crystal  symmetry  case  method  remark  result
Sr3Rh8B6  Fmmm  r2SCAN structure, axes a < b < c  PBEsol + Boltzmann transport with a constant mean free path  the same calculation in r2SCAN missed its lab check  single-band carrier concentration at 295 K from the absolute value of the mean RH 1.58 ×10²² cm⁻³; ratio of Hall mobility to mean free path (in nm) at 295 K 1.84 cm² V⁻¹ s⁻¹
am-InGaZnO4  -  H atom (neighbours Ga at 1.54 Å (which has 4 O); nearest O at 2.46 and 2.53 Å) at interstitial H (charge -1; as H on metal; nearest metals Ga at 1.5 Å, Zn at 2.3 Å, Ga at 2.5 Å, Ga at 2.9 Å and Zn at 3.0 Å)  LAK on r2SCAN geometries  such values missed their lab check, which had only other elements; a learned potential made the glass; the structure isn't a minimum in HSE06; usually not the lowest form at this charge  ²H quadrupole coupling constant C_Q 0.082 MHz; quadrupolar asymmetry parameter ηQ 0.06
single gas-phase pair of neutral F and Nb atoms  -  lowest electronic state found, unrestricted calculation  scalar-relativistic r2SCAN  -  total spin squared ⟨S²⟩ at an interatomic distance of 0.2 Å 0.00; total spin squared ⟨S²⟩ at an interatomic distance of 0.25 Å 0.00; total spin squared ⟨S²⟩ at an interatomic distance of 0.3 Å 0.00; total spin squared ⟨S²⟩ at an interatomic distance of 0.35 Å 0.00; total spin squared ⟨S²⟩ at an interatomic distance of 0.4 Å 0.00; total spin squared ⟨S²⟩ at an interatomic distance of 0.45 Å 0.00
monoclinic (P21/c) Hf0.5Zr0.5O2 with Ca on 3.12% of the cation sites and compensating vacancies on 1.56% of the O sites  -  clamped to the polar phase's (001) plane at -3% biaxial strain, in its own lowest orientation, one quasi-random Zr16Hf15CaO63 cell  r2SCAN+rVV10  not checked against measurements  film energy relative to the polar orthorhombic phase (Pca2_1) film -20.5 meV per formula unit
thermal ALD of Mo on Mo(110) from Mo(CH2CHCHCH2)3, then CH3CH(CH3)OH  -  doses: 10 Pa for 2 s then 100 Pa for 10 s, with 5 s purges  a mean-field microkinetic model on RPBE//rev-vdW-DF2 (worse than guessing on published processes)  this model missed its lab check; the precursor already loosens a ligand as it lands; the model has no sink for the precursor's carbon, so any that stays limits growth; no growth of Mo, with solid C favoured; that may be false, as this functional puts deposition too far uphill  net GPC (Mo, 200 °C) 0.00 atoms/nm²; net GPC (Mo, 300 °C) 0.00 atoms/nm²; net GPC (Mo, 400 °C) 0.00 atoms/nm²
HfO4Zr  Cmmm  Na interstitial  r2SCAN with HSE06 band edges  the carriers may be the host's own; a lower state may be missing; a further charge may be stable  q_max (stable charge states) 1 e; lowest stable charge state 0.00 e
single gas-phase pair of neutral Zr and Re atoms  -  ΔE = E_pair − ΣE_atom, lowest electronic state identified  scalar-relativistic Hartree-Fock  not checked against measurements; lacks spin-orbit coupling, which matters here  V(r = 1.8 Å) 5.036 eV; V(r = 2 Å) 2.292 eV
rutile O2Sn  P42/mnm  B-on-Sn substitution, charge state -1, off-site B (interstitial–vacancy-like), free-carrier scattering neglected, defect concentration 1×10²⁰ cm⁻³, directionally averaged  r2SCAN + T-matrix and Boltzmann transport  this method missed its lab check on dopants that give free carriers; the defect's scattering is probably a little low  κ_lat at 300 K with the defect modeled as a pure force-constant perturbation 26.6 W/m·K
gaseous Ir(OAc)⁻  -  doublet, rearranged, anion of: (acetato)iridium  B2GP-PLYP-D3(BJ)//ωB97X-D3(BJ)  a ground state's spin is unsure; spin-contaminated  electronic energy of the S = 3/2 state relative to the S = 1/2 state -0.03 eV
reaction VOBr⁺(g) → VBr⁺(g) + O(g)  -  -  ωB97M-V//ωB97X-D3(BJ)  not checked against measurements; unsure, as CCSD(T) disagrees  0 K dissociation energy 4.83 eV
hole-induced peroxide defect (self-trapped holes, net charge +2) in amorphous In-Ga-Zn oxide of atomic ratio In:Ga:Zn = 3:1:2  -  on atoms no more than a few Å from an O site at the VB top that originally had 1.86 Å, 1.92 Å and 1.96 Å bonds to Zn  HISS  a learned potential made the glass; not checked against measurements, and a related check on crystals missed; a single hole may be bound too weakly; one site in one model  U_eff -0.44 eV
3C-CSi  -  P interstitial, under the most favourable growth conditions for the dopant, Δμ_P = 0 eV relative to the elemental phase  r2SCAN with HSE06 band edges  a lower state may be missing; an unsure finite-size correction; the guest may have taken a host atom's site; not checked against measurements  defect formation energy ΔHD,q (q = +5, EF = EV) 3.53 eV; defect formation energy ΔHD,q (q = +3, EF = EV) 4.79 eV
face-centered cubic Ir(100) with randomly deposited, annealed O at an areal density of 4.2 atoms/nm²  -  sample-averaged (N = 2), 118 Å² surface area per cell  r2SCAN + Boltzmann transport  this method missed its lab check  1 - p (0 for a specular surface) 0.691; (ρ_film − ρ0)·t/2 for a thick film with two identical surfaces 5.12 μΩ cm nm
bare NiSi(010), in the setting Pnma, whose b is the shortest axis versus amorphous SiO2 with 4.1 OH per nm²  -  initial uptake of HfCl4 after the inhibitor butanethiol (100 Pa; a full layer wherever it stays), at 10 Pa precursor  transition-state theory on rev-vdW-DF2//r2SCAN+rVV10 (no better than guessing on published processes)  this method missed its lab check on sticking probabilities; first steps on ideal surfaces, not a film's selectivity; one patch of a glass that a learned potential made; the limits are for a further step that takes 1 s or no time; the slab has a lower form; this approach missed its lab check on selectivity; uptake on NiSi(010) may be too low  lower limit of log10(uptake rate on NiSi(010) / uptake rate on SiO2) at 150 °C -10.8; lower limit of log10(uptake rate on NiSi(010) / uptake rate on SiO2) at 250 °C -11.6; lower limit of log10(uptake rate on NiSi(010) / uptake rate on SiO2) at 350 °C -11.8; upper limit of the common logarithm of the ratio of the uptake rate on the (010) surface of NiSi to that on SiO2 at 150 °C -8.3; upper limit of the common logarithm of the ratio of the uptake rate on the (010) surface of NiSi to that on SiO2 at 250 °C -7.3; upper limit of the common logarithm of the ratio of the uptake rate on the (010) surface of NiSi to that on SiO2 at 350 °C -6.2
gas-phase ion-pair formation e⁻ + Nb(NtBu)Cl3 → Nb(NtBu)Cl2⁺ + Cl⁻ + e⁻  -  -  PBE0-D3(BJ)//ωB97X-D3(BJ)  not checked against measurements  0 K thermochemical threshold energy 8.58 eV
single gas-phase pair of neutral Mo and In atoms  -  lowest electronic state found, unrestricted calculation  scalar-relativistic r2SCAN  -  net number of unpaired electrons at 0.35 Å 3; net number of unpaired electrons at 0.4 Å 3; net number of unpaired electrons at 0.45 Å 3; net number of unpaired electrons at 0.5 Å 5; net number of unpaired electrons at 0.6 Å 1; net number of unpaired electrons at 0.7 Å 1
wurtzite GaN  P63mc  Sb-on-Ga substitution, direction-averaged, q = +2, n_def = 1e20 cm⁻³, carrier-phonon scattering not included  r2SCAN + T-matrix and Boltzmann transport  this method missed its lab check on dopants that give free carriers; the defect's scattering is probably a little low  phonon heat conductivity at a temperature of 200 K 228 W/m·K; phonon heat conductivity at a temperature of 400 K 115 W/m·K; phonon heat conductivity at a temperature of 600 K 79.2 W/m·K
bare Cu(111) surface  -  bis(ethylcyclopentadienyl)ruthenium adsorbed on a full inhibitor layer of CF3COOH (bound by CF3COOH → C2O2F3* + ½ H2; 6.1 per nm²), less one molecule per cell,, 1.48 nm² supercell, gas pressure 10 Pa  transition-state theory on rev-vdW-DF2//r2SCAN+rVV10  not checked against measurements; the adsorbed precursor is ionized, so this holds only at about one per cell; with estimated vibrations  log10(equilibrium coverage) of the molecularly adsorbed species at 250 °C, as a fraction of sites and with reactions neglected -6.2
gas-phase silylation Rh(acac)3 + SiH4 → Rh(SiH3)(acac)2 + Hacac  -  Hacac: acetylacetone (enol), acac: acetylacetonate  ωB97X-D3(BJ)  -  Rh-Si bond length in the first product (bond formed by the reaction) 2.24 Å; Mayer bond order between the newly bonded Rh and Si atoms in the first product 1.11; Hirshfeld partial charge on the Rh atom of the first product 0.38 e; r_H–O (new bond in product 2) 1.01 Å; Mayer's bond order for the new hydrogen-oxygen bond in the second-listed product 0.86
thermal ALD of Ru on Ru(10-11) using Ru(tmm)(CO)3 and H2O  -  doses: 10 Pa for 2 s then 100 Pa for 10 s, with 5 s purges, tmm: trimethylenemethane  a mean-field microkinetic model on RPBE//rev-vdW-DF2 (worse than guessing on published processes)  this model missed its lab check; the model has no sink for the precursor's carbon, so any that stays limits growth; no sign that the precursor is stable  upper temperature limit of the ALD window (scanned from 50 to 400 °C) 400 °C
monoclinic HfO2  -  complex formed by a Mg-on-Hf substitution and a N-on-O substitution, charge +2, spin 1/2, on the O site with 3 Hf at a mean 2.08 Å, about C1 symmetry, nucleus: Hf with 7 O at 2.07 to 2.26 Å, 3.31 Å from the atom with the most spin  HSE06 hybrid DFT  the isotropic part lacks core polarization  smallest-magnitude principal value of the ¹⁷⁷Hf hyperfine tensor 18.8 MHz; intermediate-magnitude principal value of the ¹⁷⁷Hf hyperfine tensor 19.1 MHz; ¹⁷⁷Hf A-tensor eigenvalue of largest magnitude 26.3 MHz
inward transport of atomic fluorine at the silicon-terminated (111) facet of TiSi2 in the C54 structure  -  axes a < b < c, the most weakly bound atom of an adsorbed layer of 4.4 F atoms/nm² (3 per cell), with the others left on the surface, from its most stable site on the surface to that up to 2.15 Å deep  rev-vdW-DF2  not checked against measurements; the clean surface is partly reconstructed; metastable, as a structure with another adatom moved lies lower; a lower route may have been missed; the saddle leads to a state with another adatom moved  overall energy barrier without zero-point correction 2.73 eV; shift in activation energy due to zero-point vibrations 0 eV; frequency prefactor evaluated at 300 °C 6.9e+11 s⁻¹
GeTe  R3m  polar rhombohedral structure, in tension along [0001], other stresses relaxed  DFT (PBEsol)  -  true stress at 12.5% tensile strain 3.07 GPa; true stress at 13.8% tensile strain 3.16 GPa; true stress at 15% tensile strain 3.16 GPa; true stress at 17.5% tensile strain 3.12 GPa; true stress at 20% tensile strain 3.02 GPa
ZnO:Sn (P63mc, [Sn] = 1.2×10²¹ cm⁻³, 2.78% of Zn sites)  -  neutral dopants arranged periodically, fixed undoped r2SCAN cell, without spin-orbit interaction  HSE06 on r2SCAN geometries  not checked against measurements  valence-band shift ΔEv relative to the undoped crystal, aligned at the host cores -0.020 eV; remaining spectral weight at the top of the valence band 95 %; atom-projected weight of Sn at the valence band edge EV 0.1 %
F-for-O substitution in amorphous In-Ga oxide with 3 In to every 1 Ga  -  O site, original bond lengths 1.82 Å (Ga), 2.23 Å (In), 2.24 Å (In)  HSE06 hybrid DFT  a learned potential made the glass; not checked against measurements; one site in one model  (+/-) charge transition level below the CBM -1.49 eV
amorphous InZnO_x (In/Zn = 1/1)  -  O atom (bonded to 3 In; 3.84 Å from the defect) at interstitial H (charge -1; as H on metal; nearest metals Zn at 1.7 Å, In at 1.8 Å, Zn at 2.5 Å, In at 2.8 Å and Zn at 3.3 Å)  HSE06 on r2SCAN geometries  such values missed their lab check; a learned potential made the glass; usually not the lowest form at this charge  oxygen-17 quadrupolar coupling C_Q 5.83 MHz
gaseous Sc(MeCp)  -  name: (methylcyclopentadienyl)scandium  ωB97M-V//ωB97X-D3(BJ)  -  contribution of scandium 4s atomic orbitals to the molecular orbital holding the excess electron in the relaxed anion 76 %; fraction of the relaxed anion's excess-electron orbital outside the occupied free-atom shells 21 %; √⟨r²⟩ of the excess-electron orbital at the anion's equilibrium structure 2.9 Å
wurtzite AlN with 18.8% Zn on the cation sublattice compensated by V_N on 6.25% of N sites  -  single-domain, fully relaxed Al39Zn9N45 supercell, one special quasi-random structure  HSE06 hybrid DFT  not checked against measurements  e33 1.37 C/m²; e31 -0.49 C/m²; e15 -0.29 C/m²; effective e31 of a clamped film -0.94 C/m²
Rh (fcc)/ZrSi2 (C49) interface in the (111)/(001) orientation  -  bottom layer named first, 17:4 surface-cell coincidence, residual strain ≤ 2.2%, close-packed rows at 11° to those of the preceding crystal  r2SCAN meta-GGA  this method missed its lab check; an idealized interface; it has moments that may be an artifact  W_adh, ZrSi2 on Rh 3.82 J/m^2
gaseous YBr  -  name: yttrium monobromide  ωB97M-V//ωB97X-D3(BJ)  not checked against measurements  vertical ionization energy 6.58 eV; AIE 6.55 eV; vertical first electron affinity 0.46 eV; adiabatic electron affinity 0.61 eV; vertical electron detachment energy of the anion 0.69 eV
c-CeO2(111) (fluorite, Fm-3m, free-standing slab, 8 cation layers)  -  nothing adsorbed on either face  one-shot HSE06 on r2SCAN+rVV10 orbitals and geometries  not checked against measurements; one-shot gaps come out too wide in this compound; the k-mesh can miss a band edge  depth of the conduction band minimum below the vacuum level, averaged over both faces 2.78 eV; theoretical band gap (counting any surface states) 4.4 eV
Si0.5Ge0.5(100) (2×1) reconstruction with one H on each atom of the dimers  -  etch step (*Si)2(*SiH)GeH + F2(g) → (*Si)(*SiH)GeHF + *SiF (F2 breaking the Ge-Si back bond), 1.22 nm² cell, Ge site starting with one 1.54 Å bond to H and 2.40, 2.41 and 2.44 Å bonds to Si  r2SCAN+rVV10  one random arrangement of the alloy  d_Ge-F (new bond, product) 1.75 Å; d_Si-F (new bond, product) 1.62 Å